OFR2 predicts that a neutral Al vacancy (site 2 of 5) in Ga3Al5PAs7 in Pm (32-atom cell, from the pure elements) (remark: doubtful: it includes the strain energy of another functional's geometry) has a formation energy E_f of 4.52 eV. r2SCAN+rVV10 gives a neutral Cu interstitial in La2BiFeO6 in R3 (30-atom cell, from the pure elements) a formation energy E_f of 2.12 eV. rev-vdW-DF2 predicts that a neutral K monovacancy (6-fold site) in K2SnSeTe in #2 (30-atom cell, from the pure elements) has a formation energy E_f of 2.35 eV. DFT (PBEsol) gives a neutral Hf interstitial in Cs2Li2HfSe4 in C222 (36-atom cell, from the pure elements) a formation energy E_f of 1.88 eV. rVV10 predicts that neutral Nb on the Te site (site 2 of 4) in NbW3Se4Te4 in #6 (24-atom cell, from the pure elements) has a formation energy E_f of 2.51 eV. PET-OMat-S (machine-learned potential) predicts that a neutral Pb vacancy in PbSn2Te3 in Immm (30-atom cell, from the pure elements) has a formation energy E_f of 0.76 eV. DFT (PBEsol) predicts that a neutral Sc monovacancy (site 2 of 2) in Sc6ZnSe5 in #12 (36-atom cell, from the pure elements) has a formation energy E_f of 1.75 eV. SevenNet-l3i5 (machine-learned potential) predicts that a neutral P monovacancy in BSiPN4 in #146 (49-atom cell, from the pure elements) has a formation energy E_f of 6.90 eV. hybrid DFT (HSE06) predicts that a neutral Mn monovacancy (next to 7 Co, 6 Mn and 1 Pt) in Mn6Co5Pt in #71 (24-atom cell, from the pure elements) (remark: doubtful: it includes the strain energy of another functional's geometry) has a formation energy E_f of 0.15 eV. DFT (PBEsol) gives neutral P on the Ir site (4-fold site) in LaIr2GeP in #129 (30-atom cell, from the pure elements) a formation energy E_f of 1.05 eV. DFT (PBEsol) gives a neutral In monovacancy (site 2 of 4) in In4N3As in #156 (32-atom cell, from the pure elements) (remark: doubtful) a formation energy E_f of 3.18 eV. DFT (PBEsol) gives a neutral Ga monovacancy (site 4 of 4) in Ga8P7As in #146 (32-atom cell, from the pure elements) a formation energy E_f of 2.62 eV. SCAN+rVV10 predicts that neutral Pt on the In site in ZrPtIn in #216 (24-atom cell, from the pure elements) (remark: doubtful: it includes the strain energy of another functional's geometry) has a formation energy E_f of 0.85 eV. DFT (r2SCAN) predicts that neutral In on the Ga site (site 2 of 3) in In4Ga3AlP8 in #6 (32-atom cell, from the pure elements) has a formation energy E_f of 0.33 eV. DFT (PBEsol) predicts that a neutral O monovacancy in SrMnTeO6 in #149 (27-atom cell, from the pure elements) has a formation energy E_f of 3.00 eV. PBEsol+D3(BJ) predicts that a neutral P monovacancy (site 4 of 6) in In5GaP6 in #8 (36-atom cell, from the pure elements) (remark: doubtful: it includes the strain energy of another functional's geometry) has a formation energy E_f of 3.01 eV. DFT (r2SCAN) gives a neutral Hf vacancy (14-fold site) in Hf3InN in Cmcm (30-atom cell, from the pure elements) a formation energy E_f of 2.52 eV. mBEEF gives a neutral P monovacancy (site 1 of 4) in Ga4Al3P7 in #44 (28-atom cell, from the pure elements) (remark: doubtful: it includes the strain energy of another functional's geometry) a formation energy E_f of 4.40 eV. DFT (LDA) predicts that a neutral Li interstitial defect in AgAlSiTe4 in #82 (35-atom cell, from the pure elements) (remark: doubtful: it includes the strain energy of another functional's geometry) has a formation energy E_f of -0.43 eV. hybrid DFT (HSE06) gives a neutral Sc monovacancy in Sc4RuIr3 in #139 (32-atom cell, from the pure elements) (remark: doubtful: it includes the strain energy of another functional's geometry) a formation energy E_f of 5.90 eV. hybrid DFT (HSE06) gives a neutral Cu monovacancy in Ti2MoCu in #225 (32-atom cell, from the pure elements) (remark: doubtful: it includes the strain energy of another functional's geometry) a formation energy E_f of 2.19 eV. r2SCAN+SOC gives neutral Ta on the Zr site in ZrTa2C3 in #15 (36-atom cell, from the pure elements) (remark: doubtful: it includes the strain energy of another functional's geometry) a formation energy E_f of 0.83 eV. MS0 predicts that a neutral O interstitial defect in NaCaLuH6 in #174 (54-atom cell, from the pure elements) (remark: doubtful: it includes the strain energy of another functional's geometry) has a formation energy E_f of -3.49 eV. hybrid DFT (HSE06) predicts that a neutral Rb monovacancy (site 2 of 2) in Rb2Li4SbBi in #25 (32-atom cell, from the pure elements) (remark: doubtful: it includes the strain energy of another functional's geometry) has a formation energy E_f of 1.88 eV. hybrid DFT (HSE06) gives neutral In on the As site (next to 2 Al and 2 In) in In3AlAs4 in #115 (32-atom cell, from the pure elements) (remark: doubtful: it includes the strain energy of another functional's geometry) a formation energy E_f of 3.01 eV. DFT (r2SCAN) gives neutral Ca on the W site in CaW2B6 in #71 (27-atom cell, from the pure elements) (remark: doubtful) a formation energy E_f of 3.77 eV. DFT (LDA) predicts that neutral Sc on the Cu site in ScCu2Al3 in #191 (36-atom cell, from the pure elements) (remark: doubtful: it includes the strain energy of another functional's geometry) has a formation energy E_f of 1.38 eV. PET-OMat-S (machine-learned potential) predicts that neutral Ru on the Nb site (14-fold site) in Nb3MoRu2 in #123 (24-atom cell, from the pure elements) has a formation energy E_f of 1.01 eV. DFT (r2SCAN) gives neutral Ta on the Cu site in TiTaCu2Ge4 in #99 (32-atom cell, from the pure elements) a formation energy E_f of 1.47 eV. DFT (r2SCAN) gives neutral Ni on the Fe site (site 3 of 3) in Fe3PtNi4 in #47 (32-atom cell, from the pure elements) a formation energy E_f of 0.03 eV. DFT (LDA) gives a neutral Al-on-In antisite in In2Al3N5 in I-4m2 (50-atom cell, from the pure elements) (remark: doubtful: it includes the strain energy of another functional's geometry) a formation energy E_f of -2.86 eV. DFT (PBEsol) gives neutral Fr on the Tl site in Fr4TlF5 in #79 (40-atom cell, from the pure elements) a formation energy E_f of -1.71 eV.